Relaxed structures from a DFT study of Si on P's site at the perfect screw dislocation in InP (F-43m)

They can include metastable forms and reference structures, such as a clean host or a free molecule. Learned potentials proposed many of the starting structures, and made any amorphous part.

The defect in the dipole's cell (In288P287Si, charge -1), relaxed in r2SCAN:
576
Lattice="22.1075 -20.4519 2.0873 21.4886 20.4519 -2.0897 0 0 16.707" pbc="T T T"
In 31.321 10.637 -1.023
P 14.401 9.716 -0.791
P 28.895 9.843 -0.799
In 14.394 7.162 -0.7
P 26.498 6.425 -0.602
P 21.65 9.804 -0.567
In 16.807 10.59 -0.633
In 24.062 10.675 -0.612
P 16.805 13.146 -0.601
In 26.462 14.109 -0.64
P 19.253 6.375 -0.539
In 21.663 7.246 -0.518
P 24.051 13.236 -0.541
In 19.208 14.024 -0.509
In 19.282 3.822 -0.378
P 19.188 16.577 -0.347
In 21.584 17.463 -0.326
In 17.101 0.404 -0.043
In 42.373 0.421 0.024
P 21.499 20.009 -0.028
In 6.023 0.499 0.105
In 31.24 0.559 0.138
P 26.743 -3.812 0.413
In 14.698 -3.077 0.412
P 5.919 3.038 0.414
In 29.156 -2.931 0.516
In 37.427 3.746 0.451
P 35.042 2.842 0.621
P 12.347 -4.049 0.737
In 8.327 3.85 0.678
In 12.284 -6.568 0.819
P 8.33 6.417 0.784
P 31.63 -7.218 0.864
In 32.549 7.219 0.911
P 10.75 9.777 1.023
P 32.552 9.79 1.029
In 10.748 7.213 1.134
P 9.837 -7.252 1.182
In 34.029 -6.373 1.242
P 33.993 -3.786 1.346
In 30.156 3.969 1.284
P 30.107 6.518 1.274
In 13.175 10.585 1.255
In 27.697 10.698 1.321
P 13.231 2.888 1.381
P 15.617 6.335 1.424
P 27.696 13.265 1.412
P 11.15 -0.615 1.52
In 18.028 7.201 1.533
In 25.29 7.277 1.489
P 18.021 9.759 1.471
P 25.281 9.839 1.464
In 20.429 10.632 1.522
In 15.582 14.002 1.472
P 4.943 -3.782 1.641
In 36.429 -3.028 1.639
In 7.342 -2.877 1.561
P 27.75 3.034 1.646
In 15.628 3.777 1.586
P 22.877 6.406 1.576
P 20.418 13.189 1.577
In 22.825 14.063 1.567
P 20.493 2.966 1.741
In 22.896 3.848 1.733
P 22.792 16.617 1.743
P 36.251 -0.485 1.975
In 13.459 0.38 2.004
In 27.713 0.473 1.988
P 18.201 -0.467 2.114
P 25.338 -0.412 2.07
In 20.595 0.422 2.064
In 38.686 0.387 2.088
In 2.386 0.459 2.08
P 7.238 -0.355 2.17
P 20.813 -17.483 2.401
In 23.211 -16.596 2.41
P 23.101 -3.835 2.393
In 18.283 -3.016 2.387
In 25.504 -2.946 2.448
P 15.883 -3.894 2.527
P 38.667 2.925 2.506
In 4.721 3.88 2.521
P 23.184 -14.042 2.564
In 18.329 -13.26 2.605
In 25.59 -13.173 2.644
In 20.735 -9.823 2.615
P 20.726 -7.265 2.559
In 23.132 -6.387 2.569
P 15.925 -14.137 2.708
P 18.329 -10.698 2.667
P 25.59 -10.613 2.673
P 28.003 -7.179 2.725
In 15.892 -6.45 2.666
P 30.459 -3.757 2.714
In 11.037 -3.022 2.697
In 27.998 -9.736 2.816
P 9.554 3.125 2.838
In 33.766 3.75 2.806
In 13.483 -9.859 2.885
P 13.489 -7.302 2.923
In 30.425 -6.324 2.911
P 33.779 6.327 2.945
In 9.486 0.588 3.087
In 31.294 0.56 3.09
In 31.329 10.665 3.152
P 35.287 -7.313 3.307
In 8.627 -6.334 3.315
P 11.985 6.346 3.274
P 31.336 3.104 3.38
In 11.989 3.774 3.394
In 28.903 7.306 3.39
P 14.384 9.759 3.39
P 28.902 9.867 3.399
P 8.663 -3.758 3.513
In 32.832 -2.999 3.527
In 14.395 7.196 3.479
In 16.799 10.606 3.543
In 26.46 14.099 3.529
P 19.243 6.357 3.638
P 26.495 6.441 3.578
P 21.647 9.795 3.608
In 24.058 10.667 3.564
P 16.791 13.164 3.575
P 24.05 13.226 3.633
P 37.681 -3.897 3.699
P 16.852 2.917 3.722
In 26.517 3.88 3.702
In 21.653 7.236 3.655
In 19.199 14.034 3.669
In 40.078 -3.016 3.837
In 3.703 -2.948 3.775
P 24.112 3.007 3.838
In 19.261 3.799 3.801
P 19.168 16.589 3.834
In 21.569 17.473 3.856
P 40 -0.468 4.108
P 29.04 -0.35 4.066
In 16.895 0.38 4.138
In 24.188 0.461 4.147
P 3.537 -0.413 4.16
P 21.808 -0.441 4.165
In 35.245 0.379 4.222
In 42.39 0.421 4.16
In 5.908 0.457 4.246
P 21.465 20.019 4.16
P 14.456 -0.489 4.25
P 24.43 -17.448 4.479
In 19.58 -16.649 4.516
P 19.497 -3.874 4.484
In 21.896 -2.987 4.463
In 19.518 -6.428 4.645
P 26.74 -3.782 4.586
In 14.633 -3.035 4.588
P 5.946 3.02 4.593
In 37.422 3.773 4.638
P 19.556 -14.09 4.677
P 26.804 -14.018 4.739
In 21.961 -13.21 4.659
P 21.956 -10.651 4.705
In 24.365 -9.776 4.747
P 17.115 -7.305 4.738
P 24.359 -7.217 4.677
In 29.138 -2.865 4.663
P 32.937 -0.608 4.717
In 14.703 -13.293 4.829
In 17.115 -9.862 4.769
In 26.769 -6.338 4.778
P 35.026 2.891 4.83
In 29.211 -13.167 4.927
P 14.712 -10.734 4.927
P 29.21 -10.612 4.921
P 12.193 -3.778 4.887
In 8.328 3.965 4.9
P 31.636 -7.248 5.043
In 12.229 -6.373 4.988
P 8.318 6.498 4.975
In 32.54 7.198 5.079
In 31.631 -9.804 5.157
P 10.753 9.791 5.203
P 32.544 9.77 5.195
In 10.756 7.229 5.309
P 9.832 -7.215 5.365
In 34.084 -6.56 5.407
P 30.123 6.407 5.436
P 34.144 -4.045 5.484
In 30.135 3.829 5.529
In 13.174 10.595 5.471
In 27.677 10.711 5.501
P 13.211 2.825 5.591
P 15.609 6.311 5.593
P 18.018 9.755 5.639
P 25.271 9.835 5.644
P 27.674 13.266 5.596
In 7.366 -2.923 5.712
In 18.018 7.194 5.706
In 25.277 7.273 5.669
In 20.428 10.631 5.695
P 20.423 13.19 5.746
In 15.581 13.993 5.668
In 22.831 14.069 5.738
P 4.952 -3.798 5.81
In 36.494 -3.073 5.812
P 27.714 3.04 5.811
In 15.611 3.746 5.77
P 22.867 6.407 5.752
P 20.492 2.965 5.913
In 22.894 3.852 5.904
P 22.806 16.626 5.909
In 9.462 0.551 6.039
In 27.827 0.502 6.126
P 18.194 -0.481 6.21
P 36.567 -0.534 6.176
P 25.42 -0.392 6.249
In 20.577 0.418 6.202
P 7.122 -0.415 6.297
In 38.897 0.401 6.265
In 2.37 0.458 6.292
In 13.354 0.342 6.436
In 18.266 -3.026 6.545
P 20.814 -17.487 6.574
In 23.209 -16.603 6.581
P 23.116 -3.825 6.581
In 25.52 -2.929 6.636
P 23.186 -14.047 6.738
P 20.733 -7.258 6.744
P 15.87 -3.912 6.658
P 38.688 2.928 6.67
In 4.718 3.879 6.671
In 18.332 -13.251 6.783
In 25.591 -13.172 6.822
P 25.584 -10.616 6.847
In 20.738 -9.817 6.795
In 15.886 -6.468 6.824
In 23.141 -6.38 6.75
P 15.926 -14.118 6.899
P 18.33 -10.69 6.852
P 27.989 -7.201 6.894
P 30.412 -3.792 6.853
In 13.475 -9.874 7.018
In 27.997 -9.758 6.987
P 13.474 -7.313 7.017
P 32.956 -0.616 6.983
P 9.543 2.986 6.968
In 33.737 3.768 7.021
In 30.405 -6.348 7.073
In 11.041 -3.13 7.129
P 33.763 6.34 7.13
In 31.32 10.635 7.328
P 11.97 6.338 7.445
In 8.605 -6.354 7.507
In 32.844 -3.129 7.453
In 11.94 3.772 7.546
In 28.896 7.292 7.524
P 35.277 -7.302 7.562
P 11.149 -0.614 7.612
P 31.343 2.976 7.599
P 14.402 9.715 7.56
P 28.892 9.847 7.555
P 8.612 -3.794 7.728
In 14.394 7.161 7.653
In 16.807 10.59 7.72
In 24.057 10.679 7.741
In 26.459 14.115 7.715
P 19.249 6.375 7.814
P 26.49 6.43 7.75
In 21.657 7.249 7.834
P 21.647 9.807 7.786
P 16.806 13.146 7.753
P 24.049 13.239 7.814
In 19.209 14.023 7.844
P 37.671 -3.907 7.921
In 3.719 -2.934 7.942
P 16.879 2.93 7.902
In 26.51 3.871 7.906
In 40.066 -3.022 8.033
P 24.101 3.004 8.01
In 19.275 3.822 7.972
P 19.189 16.577 8.007
In 21.585 17.463 8.027
In 35.155 0.343 8.147
P 3.623 -0.395 8.335
P 21.771 -0.434 8.331
P 28.926 -0.409 8.291
In 17.099 0.403 8.31
In 24.168 0.456 8.292
P 21.5 20.009 8.326
P 14.768 -0.536 8.401
P 39.996 -0.479 8.367
In 42.376 0.42 8.375
In 6.024 0.499 8.458
In 21.878 -2.98 8.634
In 31.274 0.549 8.561
P 24.424 -17.445 8.657
In 19.592 -16.632 8.69
P 19.476 -3.866 8.656
In 21.967 -13.207 8.832
In 19.505 -6.422 8.821
P 26.754 -3.796 8.768
In 14.697 -3.078 8.766
P 5.92 3.038 8.768
In 37.41 3.745 8.796
P 19.563 -14.08 8.852
P 26.808 -14.015 8.916
P 21.96 -10.651 8.881
In 17.1 -9.855 8.949
In 24.368 -9.778 8.925
P 17.097 -7.294 8.917
P 24.362 -7.222 8.856
In 29.168 -2.914 8.869
In 14.69 -13.268 9.014
In 26.772 -6.349 8.955
P 35.014 2.826 8.977
In 8.328 3.85 9.032
In 29.209 -13.143 9.136
P 14.685 -10.7 9.104
P 29.215 -10.589 9.11
P 12.345 -4.051 9.09
P 8.331 6.416 9.137
P 31.632 -7.215 9.217
In 12.283 -6.571 9.171
In 31.642 -9.782 9.338
In 32.552 7.218 9.275
P 10.751 9.775 9.375
P 32.548 9.785 9.381
P 9.836 -7.254 9.535
In 10.748 7.211 9.487
In 34.031 -6.37 9.594
P 30.11 6.497 9.599
In 13.176 10.581 9.606
P 33.995 -3.781 9.695
P 13.23 2.888 9.735
In 30.127 3.96 9.656
In 27.692 10.702 9.674
P 15.617 6.334 9.778
In 25.282 7.281 9.843
P 18.02 9.759 9.825
P 25.277 9.842 9.816
P 27.694 13.268 9.765
In 15.583 14.001 9.826
In 7.342 -2.876 9.915
P 11.149 -0.616 9.873
In 15.627 3.776 9.94
P 22.871 6.407 9.927
In 18.026 7.201 9.888
In 20.428 10.632 9.877
P 20.417 13.19 9.932
In 22.823 14.064 9.922
P 4.942 -3.778 9.996
In 36.434 -3.03 9.992
P 27.737 3.023 9.984
P 20.483 2.964 10.09
In 22.882 3.849 10.08
P 22.79 16.618 10.098
P 36.261 -0.487 10.332
In 27.712 0.463 10.343
P 25.336 -0.413 10.424
In 13.458 0.379 10.358
In 20.591 0.421 10.418
In 38.696 0.387 10.439
In 2.386 0.459 10.433
P 18.198 -0.469 10.467
P 7.238 -0.354 10.524
P 23.102 -3.835 10.746
In 18.28 -3.018 10.74
P 20.815 -17.484 10.751
In 23.212 -16.596 10.762
In 25.505 -2.947 10.805
P 38.664 2.925 10.844
P 23.184 -14.041 10.916
P 20.726 -7.266 10.913
In 23.132 -6.388 10.922
P 15.881 -3.897 10.88
In 4.72 3.879 10.873
In 18.324 -13.263 10.958
In 25.591 -13.172 10.997
P 18.324 -10.701 11.021
P 25.591 -10.612 11.025
In 20.732 -9.825 10.967
In 15.89 -6.453 11.019
In 11.036 -3.023 11.05
P 15.916 -14.139 11.063
P 28.006 -7.176 11.078
P 30.465 -3.751 11.069
In 13.482 -9.864 11.239
In 27.999 -9.734 11.169
P 9.554 3.124 11.192
In 33.78 3.76 11.183
P 13.487 -7.307 11.275
In 30.428 -6.323 11.264
P 33.78 6.335 11.309
In 9.486 0.588 11.441
In 31.288 0.599 11.509
In 31.329 10.662 11.51
P 11.985 6.345 11.627
P 35.29 -7.318 11.654
In 8.626 -6.335 11.668
P 31.341 3.135 11.711
In 11.989 3.774 11.748
In 28.905 7.296 11.737
P 14.383 9.758 11.743
P 28.903 9.858 11.739
In 14.395 7.196 11.834
P 8.662 -3.759 11.867
In 32.843 -3.01 11.884
P 26.492 6.44 11.923
In 16.799 10.605 11.897
In 24.057 10.666 11.92
P 16.79 13.164 11.929
In 26.459 14.098 11.884
P 19.243 6.356 11.992
In 21.653 7.235 12.011
P 21.646 9.794 11.963
P 24.05 13.225 11.988
In 19.198 14.035 12.024
P 37.682 -3.896 12.054
In 3.702 -2.947 12.13
P 16.851 2.917 12.076
In 26.496 3.88 12.051
In 40.079 -3.016 12.19
P 24.094 3.004 12.177
In 19.26 3.798 12.156
P 19.167 16.59 12.19
In 21.567 17.474 12.211
P 29.038 -0.35 12.422
P 40.002 -0.467 12.463
P 3.535 -0.412 12.514
P 21.806 -0.443 12.517
In 16.894 0.38 12.492
In 42.391 0.422 12.513
In 24.185 0.461 12.503
P 21.463 20.021 12.516
P 14.455 -0.49 12.604
In 35.265 0.393 12.579
In 5.908 0.457 12.6
P 24.429 -17.448 12.831
P 19.496 -3.875 12.836
In 21.895 -2.988 12.816
In 19.578 -16.648 12.86
P 26.744 -3.78 12.941
In 14.632 -3.036 12.941
P 5.945 3.02 12.947
P 19.555 -14.09 13.029
In 21.96 -13.21 13.01
P 24.361 -7.217 13.03
In 19.517 -6.428 12.999
In 29.146 -2.87 13.024
In 37.438 3.779 12.984
P 26.803 -14.018 13.091
P 21.956 -10.651 13.057
In 17.114 -9.861 13.124
In 24.366 -9.776 13.1
P 17.114 -7.304 13.092
In 26.771 -6.337 13.132
P 32.96 -0.618 13.067
In 14.704 -13.29 13.191
P 12.192 -3.78 13.24
P 35.055 2.897 13.185
In 29.211 -13.168 13.279
P 14.711 -10.732 13.282
P 29.209 -10.614 13.273
In 12.229 -6.375 13.342
In 8.327 3.964 13.254
P 8.317 6.497 13.328
P 31.636 -7.252 13.395
In 31.63 -9.808 13.509
In 32.537 7.196 13.457
P 10.752 9.79 13.556
P 32.544 9.771 13.551
P 9.831 -7.218 13.717
In 10.755 7.228 13.663
In 34.087 -6.575 13.755
P 34.153 -4.064 13.832
P 30.114 6.407 13.776
In 13.173 10.593 13.826
P 13.213 2.826 13.946
In 30.121 3.823 13.905
P 15.61 6.312 13.948
In 27.683 10.7 13.852
P 27.676 13.257 13.947
In 25.284 7.267 14.026
P 18.018 9.754 13.993
P 25.274 9.83 13.995
In 20.429 10.63 14.05
In 15.579 13.993 14.022
In 7.365 -2.924 14.066
P 27.679 3.043 14.145
In 15.614 3.747 14.126
P 22.872 6.405 14.105
In 18.02 7.193 14.061
P 20.423 13.19 14.1
In 22.831 14.068 14.093
P 4.952 -3.799 14.164
In 36.494 -3.07 14.167
P 20.494 2.965 14.267
In 22.898 3.849 14.259
P 22.806 16.625 14.263
In 9.462 0.551 14.393
P 36.567 -0.533 14.538
In 27.826 0.513 14.49
P 18.194 -0.481 14.563
P 25.42 -0.395 14.601
In 20.578 0.418 14.556
In 38.897 0.403 14.62
In 2.368 0.458 14.647
P 7.122 -0.416 14.651
In 13.355 0.342 14.79
P 20.81 -17.486 14.922
In 23.206 -16.603 14.932
P 23.115 -3.826 14.933
In 18.267 -3.025 14.898
P 15.87 -3.91 15.011
In 25.518 -2.931 14.991
P 38.695 2.931 15.022
In 4.715 3.878 15.025
P 23.184 -14.048 15.09
In 18.335 -13.247 15.137
In 20.74 -9.815 15.148
P 20.733 -7.257 15.096
In 23.141 -6.381 15.103
In 25.59 -13.174 15.174
P 18.334 -10.687 15.205
P 25.583 -10.618 15.2
P 27.988 -7.206 15.248
In 15.886 -6.466 15.178
P 30.414 -3.801 15.21
P 15.932 -14.112 15.255
In 27.995 -9.762 15.34
P 32.959 -0.655 15.326
P 9.543 2.986 15.322
In 13.475 -9.871 15.376
P 13.475 -7.31 15.37
In 30.403 -6.354 15.425
In 33.722 3.768 15.371
In 11.041 -3.131 15.482
P 33.791 6.354 15.489
In 32.854 -3.153 15.801
P 11.97 6.338 15.799
P 35.276 -7.306 15.917
In 8.606 -6.355 15.861
Si 31.351 2.965 15.943
In 11.94 3.773 15.9
In 28.909 7.283 15.884
P 11.15 -0.614 15.965
P 8.612 -3.795 16.081
P 37.669 -3.907 16.276
In 3.719 -2.935 16.297
P 16.884 2.932 16.257
In 26.52 3.863 16.266
In 40.063 -3.02 16.389
P 24.105 3.004 16.366
In 35.14 0.361 16.497
In 24.17 0.457 16.644
P 39.992 -0.477 16.724
P 3.623 -0.396 16.689
P 21.772 -0.433 16.684
P 28.906 -0.44 16.65
P 14.77 -0.535 16.755
P 24.42 -17.445 17.01
In 19.596 -16.632 17.043
P 19.477 -3.862 17.009
In 21.88 -2.979 16.987
P 19.565 -14.08 17.206
In 21.968 -13.208 17.186
P 21.959 -10.652 17.235
P 24.356 -7.228 17.209
In 19.508 -6.417 17.174
P 26.806 -14.016 17.269
In 17.109 -9.845 17.303
In 24.366 -9.783 17.279
P 17.101 -7.285 17.271
In 26.765 -6.359 17.309
In 14.698 -13.25 17.37
In 29.208 -13.144 17.49
P 14.697 -10.683 17.459
P 29.214 -10.591 17.463
In 31.641 -9.783 17.692
